Simulation summary

With vdW-DF2, we obtain for PtNi3TiSi in P3m1 a DOS within ~0.4 eV of EF of 0.717 states/eV per atom.